Crystal; Symmetry; Case; Theory; Remark; Result
LiTi2N3; C2/m; (131) surface; r2SCAN meta-GGA; -; ionization potential 4.7 eV
monoclinic Bi2FeScO6; P2_1; -; r²SCAN, with HSE06's ε∞; -; "maximum longitudinal piezoelectric voltage coefficient 157.8 mV m/N; highest piezoelectric coupling k² for thickness-longitudinal vibration 49.6 %; maximum thickness-shear electromechanical coupling coefficient k² 29.5 %; max. harvester FoM e31,f²/ε 26.3 GPa"
LaAsSe; Pnma; -; r2SCAN meta-GGA; -; net magnetic moment μ 0.0 μB/atom
Rb2Nb3W3O13F5; Pmm2; -; a learned potential, on a structure that the potential relaxed and DFT didn't; -; "MLIP-relaxed volume (no DFT relaxation) 14.58 A^3/atom; formation energy from a machine-learning potential on its own relaxed structure without DFT relaxation -2.603 eV per atom; MLIP energy above competing phases (MLIP-relaxed structure, no DFT relaxation) 91 meV atom⁻¹"
trigonal W4Mo2O15F3; P-3m1; -; DFT (PBEsol); -; E_f -2.3 eV per atom
In2PTe; P-3m1; -; r²SCAN+rVV10; -; "shear modulus μ 18 GPa; Young's modulus (Y) 47 GPa"
tetragonal MgHg4Cd3; I4/mmm; -; r2SCAN meta-GGA; -; "density 10.73 g/cm^3; decomposition energy ΔEd (compound minus competing phases) 30 meV atom⁻¹; density of states at the Fermi level 0.37 per eV per atom"
Hf15TiO32; R3m; -; r2SCAN meta-GGA; -; E_f -3.7 eV per atom
cubic Lu3AlO6; Ia-3; -; r2SCAN meta-GGA; -; K0 170 GPa
tetragonal HgCd3GeTe6; P-42_1m; -; HSE06 hybrid DFT; -; average volume per atom 35 A^3/atom
orthorhombic Cu2SiTe3; Cmc2_1; temperature: 900, bands: hse06, carriers: holes, doping: 19; r²SCAN's bands fitted to HSE06's (with spin-orbit coupling); -; bandgap of the input band structure (HSE06 with SOC) 0.81 eV
orthorhombic Na2TlCl5; Cmcm; -; HSEsol; -; "calculated Eg^dir 2.88 eV; calculated E_gap with SO coupling 2.83 eV; density 3.05 g/cm^3; decomposition energy ΔEd (compound minus competing phases) 26 meV atom⁻¹"
(100)-oriented monoclinic AgAuS2 surface; C2/m; -; r²SCAN+rVV10; -; γ_surf 0.3 J m⁻²
(20-23)-oriented hexagonal Hf3V4N8 surface; P6_3/mmc; -; r2SCAN meta-GGA; -; γ_surf 2.0 J m⁻²
cubic SrCa3BiTe3; Pm-3m; -; r2SCAN meta-GGA; -; average volume per atom 34 A^3/atom
(110)-oriented monoclinic SnGeAs3P surface; P2; -; r2SCAN meta-GGA; may be polar; γ_surf 0.5 J m⁻²
rhombohedral MgSn6Ge7Te14; R3; -; r²SCAN+rVV10; -; average volume per atom 29 A^3/atom
Ba3TiO5; Amm2; -; r2SCAN meta-GGA; -; "dh 23.3 pC/N; lowest eigenvalue of the piezoelectric strain tensor d_3jk (field along polar axis 3) -13.3 pC/N; highest piezoelectric charge constant in shear 101.6 pC/N; maximum thickness-shear electromechanical coupling coefficient k² 29.9 %"
Zr4N3H; Pm-3m; -; anisotropic Eliashberg theory in r²SCAN; -; superconducting transition temperature from anisotropic Eliashberg theory with the r2SCAN functional 11.9 K
orthorhombic LiInTi2O6; Pmc2_1; wavelength: 589; HSE06 with independent particles, at long wavelengths; -; "HSE06 independent-particle refractive index in the long-wavelength limit 2.14; HSE06 independent-particle birefringence in the long-wavelength limit 0.047"
Cs4OCl2; Cmmm; -; DD-r²SCANH with spin-orbit coupling; -; bandgap difference (lowest direct − fundamental, DD-r2SCANH) 0.15 eV
orthorhombic GeAsTe; Pnna; -; HSE06+D3; -; average volume per atom 27 A^3/atom
tetragonal TaFeCo4; P4/mmm; -; r2SCAN meta-GGA; -; calculated energy gap 0.0 eV
orthorhombic Cs3BiTe3; Pnma; -; r²SCAN+rVV10; -; "shear modulus μ 4 GPa; Young's modulus (Y) 11 GPa"